DFT results

cubic InAl3P4 in P-43m, Rh incorporated on the Al sublattice, ordered phase of the alloy
functional: r²SCAN with HSE06 band edges
lowest stable charge: -2 e

otherwise hydrogen-covered Si0.25Ge0.75(001)-(2×1) surface, reaction Cl* + H* → HCl(g) (recombinative desorption) at neighbouring atoms of two dimers in one row (Si-Cl and Si-H), periodic surface cell, 2.51 nm²
functional: transition-state theory on RPBE//r²SCAN+rVV10
remark: r2SCAN+rVV10 missed its lab check on barriers; a lower path may exist; one random arrangement of the alloy; the products lie above the transition state
log10 of the rate constant of crossing the barrier in s⁻¹ (300 °C): -9.6
log10 of the rate constant of crossing the barrier in s⁻¹ (400 °C): -6.1
log10 of the rate constant of crossing the barrier in s⁻¹ (500 °C): -3.5